First-principles data

| formula | symmetry | method | remark | result | measured |
|---|---|---|---|---|---|
| Cs2 O4 P1 Rb1 | Imm2, #44 | DFT (r2SCAN) | - | electron effective mass mn* (density of states) 0.54 m_e; conduction band effective density of states Nc at 300 K 1e+19 cm^-3; spacing of the two lowest CBs 1.19 eV; mh 8.6 m_e; hole DOS mass mdh 9.1 m_e; VB effective density of states at 300 K 6.8e+20 cm^-3 | - |
| Cu1 Ir4 La2 P3 | P-4m2, #115 | DFT (r2SCAN) | - | absolute value of eQV_zz/h at the copper nucleus 2.62 MHz; highest Cu NQR frequency 1.31 MHz | - |
| Nb2 Ni3 Si1 | R-3m, #166 | DFT (r2SCAN) | - | V/N 12.9 Å^3/atom | - |
| Ge4 Ni3 Pd1 Sr2 | P-4m2, #115 | DFT (r2SCAN) | - | average QTAIM atomic volume of Sr 17.2 Å³; average QTAIM atomic volume of Ni 15.7 Å³; average QTAIM atomic volume of Pd 19.9 Å³; average QTAIM atomic volume of Ge 19.2 Å³ | - |
| Co1 Mg1 P1 | P4/nmm, #129 | DFT (r2SCAN) | - | wavelength of the reflectance dip 560 nm; dip reflectance 32 % | - |
| La2Ni4ZnSn3 | P-4m2 | DFT (r2SCAN) | - | ε2^inter(3 eV) 9.2; ε2^inter(5 eV) 7.6 | - |
| Ba1 Ru2 Sb2 | I4/mmm, #139 | r2SCAN+rVV10 | - | optical reflectivity R at 450 nm 34 %; optical reflectivity R at 550 nm 49 %; optical reflectivity R at 633 nm 47 %; optical reflectivity R at 650 nm 47 % | - |
| Co2 Hf3 Sc2 | C2/m, #12 | DFT (r2SCAN) | - | closest Hf–Co contact distance 2.58 Å; closest Sc–Co contact distance 2.67 Å | - |
| Hg3 S1 Te2 | Imm2, #44 | r2SCAN+rVV10 | - | V/N 31.4 Å^3/atom | - |
| Ag4 Ga4 Zn3 | Pmmm, #47 | DFT (r2SCAN) | - | average net Bader charge per Ag atom -0.19 e; average net Bader charge per Zn atom 0.17 e; average net Bader charge per Ga atom 0.06 e | - |
| Ga1 I1 Sb1 | C2/m, #12 | r2SCAN+rVV10 | - | calculated E_gap 0.83 eV | - |
| FeIr4CuGa2 | P4/mmm | DFT (r2SCAN) | - | Fe 3d electron count per atom (filled states) 6.4; normalized first moment of the occupied Fe 3d projected density of states about EF -4.03 eV; Ir 5d electron count per atom (filled states) 8.1; normalized first moment of the occupied Ir 5d projected density of states about EF -3.03 eV; Cu 3d electron count per atom (filled states) 9.7; normalized first moment of the occupied Cu 3d projected density of states about EF -2.59 eV | - |
| MgIrSn4 | I4/mcm | DFT (r2SCAN) | - | calculated E_gap 0.00 eV | - |
| CaP | P-62m | r2SCAN shifted to the HSE06 gap | - | static refractive index n(0) 2.71; optical permittivity ε_opt 7.33; RI at 589 nm 3.15; zero-frequency electronic birefringence Δn(0) 0.589; 589 nm birefringence 0.898; absorption threshold for vertical transitions at α = 1 μm⁻¹ 1.86 eV | - |
| Ra1 Se2 | C2/c, #15 | r2SCAN+rVV10 | - | electron m* (∥ a) 0.14 m_e; conduction-band effective mass along b 0.52 m_e; electron effective mass perpendicular to the ab plane 16 m_e | - |
| Mo8 V1 | I4/mmm, #139 | DFT (r2SCAN) | - | rigidity modulus 121 GPa; Young modulus 316 GPa; ν 0.30; density ρ 9.82 g cm⁻³; incompressibility K 264 GPa; universal elastic anisotropy index 0.31 | - |
| NaTl3Te2 | C2/m | r2SCAN+rVV10 | - | V/N 36.2 Å^3/atom | - |
| I8 Pu2 Rb1 Sr1 | P2/m, #10 | r2SCAN+U | - | Fermi-level density of states 0.52 per eV per atom | - |
| Br6 Cs2 Li1 Ni1 | P-3m1, #164 | r2SCAN+U+rVV10 | - | volume magnetization μ0M 0.039 T; spin polarization at the Fermi level 93 % | - |
| CaTa2O6 | C2/m | hybrid DFT (HSE06) | - | calculated E_gap 5.87 eV | CaTa2O6 (phase not stated): band gap = 4.0 eV |
| α-LiUO2(AsO4) | - | DFT (r2SCAN) | - | bulk modulus 48 GPa | - |
| Al7 Ca2 | R-3m, #166 | DFT (r2SCAN) | - | ε2^inter(0.5 eV) 165; ε2^inter(0.75 eV) 72; ε2^inter(1 eV) 45; ε2^inter(1.25 eV) 39; ε2^inter(1.5 eV) 37; ε2^inter(2 eV) 26 | - |
| H8 Rb3 Tc1 | I-42m, #121 | DFT (r2SCAN) | - | effective mass of electrons 1.70 m_e | - |
| Ba1 In4 La1 | F-43m, #216 | DFT (r2SCAN) | - | bare plasma frequency ωpl 3.81 eV; RMS Fermi velocity 5.84 ×10⁵ m/s; ρλ 20.8 ×10⁻¹⁶ Ω m² | - |
| Cr4 W3 | I4/mmm, #139 | DFT (r2SCAN) | - | heat of formation 0.18 eV atom⁻¹ | - |
| Ni3 Rh2 | Immm, #71 | DFT (r2SCAN) | metallic, and in good metals electrons carry most of the heat | Pugh ratio (K/G) 2.17; longitudinal speed of sound 5.93 km/s; shear wave velocity 3.17 km/s; average sound velocity 3.54 km/s; Debye temperature θD 460 K; κL,min 1.3 W m⁻¹ K⁻¹ | - |
| Ba1 Mg1 Sr3 | C2/m, #12 | DFT (r2SCAN) | - | barium site moment -0.07 μ_B | - |
| CsYP4O12 | P21/c | DFT (r2SCAN) | - | rigidity modulus 39.8 GPa; Young modulus 98.9 GPa; ν 0.24; density ρ 3.65 g cm⁻³; incompressibility K 61.8 GPa; universal elastic anisotropy index 0.53 | - |
| Mg2ZrPt5 | I4/mmm | DFT (r2SCAN) | - | optical reflectivity R at 450 nm 64 %; optical reflectivity R at 550 nm 57 %; optical reflectivity R at 633 nm 54 %; optical reflectivity R at 650 nm 53 % | - |
| Cs1 P2 Pa1 | R-3m, #166 | r2SCAN+rVV10 | - | calculated minimum direct band gap 1.48 eV; calculated band gap in the presence of spin-orbit coupling 1.34 eV | - |
| Na1 Np1 O6 Os1 | P-31c, #163 | DFT (r2SCAN) | - | effective mass of electrons 9.50 m_e | - |
| Cu2 Ge1 S4 Sr1 | P3_221, #154 | DFT (r2SCAN) | - | EFG tensor eigenvalue Vzz for Sr 3.55 ×10²¹ V/m²; ηQ(Sr) 0.20; absolute value of eQV_zz/h at the strontium nucleus 26.2 MHz; highest Sr NQR frequency 4.35 MHz; EFG tensor eigenvalue Vzz for Cu -2.26 ×10²¹ V/m²; ηQ(Cu) 0.77 | - |